Computed values

tetragonal Rb3CrO8 in I-42m by SevenNet-0+D3(BJ) (machine-learned potential) => lowest Γ-point phonon frequency excluding acoustic modes (imaginary reported as negative) 50.11 cm^-1